{"formula": "SnHfPb2O6", "sg": "P4/mmm, #123", "case": "under an applied pressure of 20 GPa", "xc": "DFT (PBEsol)", "directionally averaged hole effective mass (harmonic mean) [m0]": 0.435}
{"formula": "Mn3CdSe4", "sg": "P3m1, #156", "xc": "optB86b-vdW+U", "directionally averaged hole effective mass (harmonic mean) [m0]": 0.246, "largest single-site spin moment (m_max) [μB]": 4.600}
{"formula": "SnPbBi2O6", "sg": "Pmm2, #25", "xc": "DFT (PBE)", "directionally averaged hole effective mass (harmonic mean) [m0]": 1.107}
{"formula": "cubic ZrCaO3", "xc": "DFT-LDA", "remark": "doubtful", "directionally averaged hole effective mass (harmonic mean) [m0]": 1.220}
{"formula": "ZrGeO4", "sg": "P321", "case": "at 0.5 GPa", "xc": "SCAN", "remark": "doubtful", "directionally averaged hole effective mass (harmonic mean) [m0]": 6.176}
{"formula": "AuCl", "sg": "P4_2/ncm, #138", "xc": "vdW-DF-C09", "directionally averaged hole effective mass (harmonic mean) [m0]": 0.802}
{"formula": "Hf2CaSrO6", "sg": "I-42m, #121", "xc": "DFT (PBE)", "directionally averaged hole effective mass (harmonic mean) [m0]": 1.059}
{"formula": "Ti2SrPbO6", "sg": "P4mm, #99", "case": "in the BaSrTi2O6 lattice", "xc": "r2SCAN meta-GGA", "directionally averaged hole effective mass (harmonic mean) [m0]": 1.542}
{"formula": "ZnMg6O7", "sg": "R-3m, #166", "xc": "WC", "directionally averaged hole effective mass (harmonic mean) [m0]": 1.721}
{"formula": "GeSe2", "sg": "Ibam, #72", "xc": "PBE+D3(BJ)", "remark": "doubtful", "directionally averaged hole effective mass (harmonic mean) [m0]": 0.460}
{"formula": "Al4Sb3As", "sg": "P-43m, #215", "xc": "DFT (PBEsol)", "directionally averaged hole effective mass (harmonic mean) [m0]": 0.176, "isotropic shear modulus μ (Hill approximation) [GPa]": 30.76, "Hill Young's modulus E_H [GPa]": 78.30, "elastic modulus C11 [GPa]": 85.86, "elastic modulus C12 [GPa]": 43.21}
{"formula": "NbCl2Br2", "sg": "Cm, #8", "xc": "DFT (PBE)", "remark": "doubtful", "directionally averaged hole effective mass (harmonic mean) [m0]": 7.586}